InMe3 adsorbed on hydroxylated bixbyite In2O3(111), with 3.4 bridging OH per nm², coverage 0.56 per nm², reacted: split into InC2H6 (on O) and CH3 (on O), 1 In-C bond opened by rev-vdW-DF2//r²SCAN+rVV10 (remark: not checked against measurements; electrons probably enter the slab's conduction band, so it's sensitive to the cell and method; other products may be lower) => reactive chemisorption energy, gas-phase reference (negative = exothermic) -1.96 eV
SiCl$_4$ on clean α-Al$_2$O$_3$(0001), coverage 0.73 per nm², reacted: split into SiCl3 (on Al and O) and Cl (on Al), 1 Si-Cl bond opened by ωB97M-V//r²SCAN+rVV10 (remark: not checked against measurements; other products may be lower) => reactive chemisorption energy, gas-phase reference (negative = exothermic) -2.27 eV
BuPO3H2 adsorbed on dried amorphous SiO2, with strained, exposed Si and 1.4 free OH per nm², coverage 0.69 per nm², reacted: split into C4H10PO3 (on Si) and H (on O), 1 O-H bond opened by ωB97M-V//r²SCAN+rVV10 (remark: the same calculation in r2SCAN+rVV10 missed its lab check; one small patch, and a learned potential made the glass; the surface is metastable, as it has a lower form; other products may be lower) => reactive chemisorption energy, gas-phase reference (negative = exothermic) -3.46 eV
HCl on the bare NiO(100) surface, coverage 0.73 per nm², reacted: split into Cl (on Ni) and H (on O), 1 Cl-H bond opened by HSE06-D3//r²SCAN+rVV10 (remark: not checked against measurements; no Hubbard U) => reactive chemisorption energy, gas-phase reference (negative = exothermic) -1.31 eV
SiBr$_4$ adsorbate on non-crystalline HfO$_2$ with an areal density of 6.7 OH groups per nm², coverage 0.84 per nm², reacted: split into SiBr3 (on O) and Br (on Hf), 1 Br-Si bond opened by r²SCAN+rVV10 (remark: not checked against measurements; one small patch, and a learned potential made the glass; other products may be lower) => reactive chemisorption energy, gas-phase reference (negative = exothermic) -2.41 eV
GaMe3 adsorbed on fluorinated β-Ga2O3(010), with 2.9 terminal F and 8.7 bridging F per nm², coverage 0.73 per nm², reacted: split into GaC2H6 (on F) and CH3 (on Ga), 1 Ga-C bond opened by ωB97M-V//r²SCAN+rVV10 (remark: not checked against measurements; the surface is metastable, as it has a lower form; other products may be lower) => reactive chemisorption energy, gas-phase reference (negative = exothermic) -2.75 eV
NF$_3$ on the Ge(100)-(2×1):H surface, one H on every dimer atom, coverage 0.78 per nm², reacted: split into NF2 (on Ge) and F (on Ge), 1 F-N bond opened by r²SCAN+rVV10 (remark: not checked against measurements; other products may be lower) => reactive chemisorption energy, gas-phase reference (negative = exothermic) -2.13 eV
SF6 adsorbed on Si(100)-(2×1), with one OH and one H on each dimer, and every OH on the same side of the row, coverage 0.85 per nm², reacted: split into SF4 (unbound) and 2 × F (on Si), 2 S-F bonds opened by ωB97M-V//r²SCAN+rVV10 (remark: not checked against measurements; other products may be lower) => reactive chemisorption energy, gas-phase reference (negative = exothermic) -4.16 eV
ZnEt2 adsorbed on bare Rh(111), coverage 1.01 per nm², reacted: split into ZnC2H5 (on Rh) and C2H5 (on Rh), 1 Zn-C bond opened by rev-vdW-DF2 (remark: the same calculation in r2SCAN+rVV10 missed its lab check) => reactive chemisorption energy, gas-phase reference (negative = exothermic) -2.23 eV
O3 adsorbed on bare θ-TaN(0001), ending in Ta, coverage 1.12 per nm², reacted: split into 3 × O (on Ta), 2 O-O bonds opened by r²SCAN+rVV10 (remark: this method missed its lab check; the surface is metastable, as it has a lower form) => reactive chemisorption energy, gas-phase reference (negative = exothermic) -19.12 eV
Cl2 adsorbed on bare Cu2O(111), coverage 0.81 per nm², reacted: split into 2 × Cl (on Cu), 1 Cl-Cl bond opened by rev-vdW-DF2//r²SCAN+rVV10 (remark: not checked against measurements; the gap nearly closes, so it's sensitive to the cell and method; distant slab atoms move, so it may depend on the cell's size; the surface is metastable, as it has a lower form) => reactive chemisorption energy, gas-phase reference (negative = exothermic) -3.94 eV
SiH3(NMe2) adsorbed on fluorinated rutile TiO2(110), with 5.2 terminal F and 5.2 bridging F per nm², coverage 0.87 per nm², reacted: its Si on 2 F, rearranged, and in the adsorbate 1 Si-H bond opened and 1 N-H bond formed by rev-vdW-DF2//r²SCAN+rVV10 (remark: not checked against measurements; electrons probably enter the slab's conduction band, so it's sensitive to the cell and method; depends on the slab's thickness; the surface is metastable, as it has a lower form; other products may be lower) => reactive chemisorption energy, gas-phase reference (negative = exothermic) -3.24 eV
WCl$_5$ on the bare RuAl(110) surface, coverage 1.00 per nm², reacted: split into WCl3 (on Al and Ru) and 2 × Cl (on Al and Ru), 2 W-Cl bonds opened by vdW-DF2 (remark: the same calculation in r2SCAN+rVV10 missed its lab check; other products may be lower) => reactive chemisorption energy, gas-phase reference (negative = exothermic) -3.50 eV
MoCl$_5$ adsorbed on the clean m-ZrO$_2$(-111) surface, coverage 0.75 per nm², reacted: split into MoCl4 (on O and Zr) and Cl (on Zr), 1 Mo-Cl bond opened by HSE06-D3//r²SCAN+rVV10 (remark: not checked against measurements; other products may be lower) => reactive chemisorption energy, gas-phase reference (negative = exothermic) -4.20 eV
adsorbed XeF$_2$ on bare Ti(0001), coverage 0.84 per nm², reacted: split into Xe (unbound) and 2 × F (on Ti), 2 Xe-F bonds opened by rev-vdW-DF2 (remark: the same calculation in r2SCAN+rVV10 missed its lab check; the program warned about an electronic state) => reactive chemisorption energy, gas-phase reference (negative = exothermic) -9.68 eV
TiCl$_4$/wz-ZnO(10-10) (clean), coverage 0.75 per nm², reacted: split into TiCl3 (on O and Zn) and Cl (on Zn), 1 Ti-Cl bond opened by RPBE-D3//r²SCAN+rVV10 (remark: not checked against measurements; other products may be lower) => reactive chemisorption energy, gas-phase reference (negative = exothermic) -3.06 eV